Computed values

## AlAgGeTe4 (No. 82)
r2SCAN+rVV10 results
magnetic moment per atom: 0.00 Bohr magnetons per atom

## (0 0 1) epsilon1-Cu3Ge surface
r²SCAN results
work function φ: 4.63 eV
experimental value: Cu3Ge (Pmmn): work function 4.47 eV (epitaxial film on sapphire, average value, Kelvin probe force microscopy)